Calculated properties

Q: What does HSE06-D3(BJ)//r²SCAN+rVV10 with a ωB97M-V cluster correction give for the etch step (*O)2SiF2 + Cl(g) → (*O)SiClF2 + *O• (Cl• breaking the Si-O back bond, from the Si side) on F-covered amorphous SiO₂ (4.1 F atoms/nm²) (starting geometry around one Si atom: Si-F bonds of 1.56 and 1.58 Å, Si-O bonds of 1.60 and 1.61 Å, in a cell of 1.45 nm²) (remark: r2SCAN+rVV10 missed its lab check on barriers; a lower path may exist; one patch of a glass that a learned potential made; one site of one small amorphous model; semilocal DFT tends to lower or remove radicals' barriers; the surface is metastable, as it has a lower form)?
A: The activation energy from the adsorbed state is 1.94 eV, the reverse activation energy is 0.50 eV and the largest cumulative energy rise between any state and a later one on the reaction pathway is 1.94 eV.

Task: estimate the B3LYP-D4/C-PCM result for the third transition state in the aqueous cleavage of the Ge-O bond of Ge(OH)-OGeOH (a cluster model of GeO) by F⁻ (3 further explicit waters, etchant at 1 mol/L, associative path; at this point: 2 H transfers).
Answer: d(Ge–O) for the bond to the leaving group 2.013 Å and magnitude of the imaginary frequency ν‡ 742 1/cm

Task: estimate the rev-vdW-DF2 result for Al(C2H5)3 adsorbed on Al-terminated RuAl(100) precovered with 1.9 dmbd per nm² (1.61 nm² cell, dmbd: 2,3-dimethylbutadiene) (remark: this method missed its lab check on clean surfaces).
Answer: adsorption energy, with more negative values meaning stronger binding -0.96 eV

Task: estimate the HISS + one-dimensional multiphonon theory with HSE06 coupling result for the S_Si-Bi_Si associate in Si (total magnetic moment 0 μB for q = +1 and 1 μB for q = 0) (remark: it has rearranged away from the named sites; from an extrapolated curve; other routes probably dominate; such values missed their lab check badly, and real capture can be far faster).
Answer: electron-capture cross section of the +1 charge state at 300 K, direct multiphonon process 2.2e-14 cm²

Task: estimate the r²SCAN on r²SCAN+rVV10 geometries result for an unsupported 6-cation-layer HfO₂ (001) slab cleaved from the tetragonal P42/nmc phase (orientation given for a 3.6 × 3.6 × 5.2 Å bulk cell, excess oxygen bound as peroxide, 1 O per 25 Å² cell on each surface) (remark: not checked against measurements; the bare film is only metastable; it may have no barrier to the lower form; only metastable).
Answer: ΔE per O added as peroxide (from bare film + O₂, ΔE < 0 favourable) 0.093 eV

Task: estimate the r2SCAN result for an additional Ar atom in a-Ru₅₀Ta₅₀ (in one cell, at the highest saddle of the easiest endless path, with nearby atoms Ru 2.33, Ru 2.45, Ta 2.45, Ta 2.54, Ta 2.71, Ta 3.03 Å away, without zero-point energy) (remark: not checked against measurements; the chain of hops may not join up in DFT; for H in metallic glasses such barriers are mostly above the measured ones; a learned potential made the glass).
Answer: permeation activation energy per atom relative to Ar gas 8.94 eV and diffusion activation energy E_D 2.60 eV

Q: What does ωB97M-V//ωB97X-D3(BJ) give for the homogeneous gas-phase protolytic reaction between In(CH₃)₃ and H₂O₂ producing In(CH₃)₂(OOH) and CH₄ (remark: this method missed its lab check on activation energies)?
A: The Δ‡H at 298 K (singlet PES, referenced to separated reactants) is 27.5 kJ mol⁻¹.

Task: estimate the TASK result for N_O with added H near the a-SiO₂/a-InGaZnO₄ interface (d_int = 1.3 Å (in a-InGaZnO₄, from interface #1)) (remark: one site in one model; a metastable level in HSE06; the passivant doesn't stay bonded at the defect; includes a wider rearrangement of the stack; an unsure charge correction; the same calculation in HSE06 missed its lab check).
Answer: (+5/+4) charge transition level above the VBM of amorphous InGaZnO₄ 1.44 eV

Q: What does r²SCAN ΔSCF on r²SCAN+rVV10 geometries give for a surface Cu atom (bonded to 8 Cu, and to O of the adsorbate; 0.1 Å above the adsorbate-free surface's top heavy atom) beside intact adsorbed HCOOH on bare Cu(100) surface (coverage = 0.99/nm2)?
A: The BE(Cu 2p3/2) relative to the Fermi edge with single-line experimental calibration is 932.39 eV, the Cu 2p3/2 core-level shift with respect to the substrate line is -0.41 eV, the initial-state contribution to the Cu 2p3/2 core-level shift relative to the substrate peak is -0.55 eV and the relaxation contribution to the Cu 2p3/2 chemical shift with respect to the substrate peak is 0.14 eV.

Q: What does LAK on r²SCAN geometries give for an O atom (bonded to 1 In and 3 Zn; 3.66 Å from the defect) at an O vacancy with one H 3.5 Å away (charge -1; as H on metal; the missing O was bonded to 1 In and 3 Zn; the metals nearest to the vacant site are In at 1.6 Å, Zn at 1.9 Å, Zn at 2.6 Å, Zn at 2.6 Å and Zn at 3.0 Å) in amorphous indium-zinc oxide (1:5 In:Zn) (remark: such values missed their lab check; a learned potential made the glass; metals trap two of the electrons, and in HSE06 such forms are almost never as stable as charge +1; includes a lasting rearrangement of the glass)?
A: The ¹⁷O QCC (C_Q) is 3.06 MHz.

Q: What does HSE06 ΔSCF on r²SCAN+rVV10 geometries give for an N atom (bonded to 2 C and Hf, and to Al of the surface) of intact adsorbed Hf(NEtMe)4 on amorphous Al₂O₃ surface with OH at an areal density of 7.2 nm⁻² (coverage = 0.45/nm2) (remark: its lab check passed, but had no case like this; one small patch, and a learned potential made the glass; the surface is metastable, as it has a lower form; at best metastable, as a reacted form is lower)?
A: The N 1s BE (vs. E_vac of the adsorbate-free surface, one-point calibration to experiment) is 403.45 eV.

Task: estimate the HSE06 result for the Zn_Ga-Mn_Ga associate in GaN (charge -1, spin 2, about Cs symmetry, nucleus: Zn with 4 N at 2.02 to 2.09 Å, part of the defect, 3.11 Å from the atom with the most spin).
Answer: eQV_zz/h (⁶⁷Zn) 9.63 MHz, electric field gradient asymmetry parameter 0.50, net spin within the atom's Voronoi cell 0.000 electrons, s-orbital spin population in the atom's PAW sphere 0.002 electrons and d-orbital spin population in the atom's PAW sphere -0.003 electrons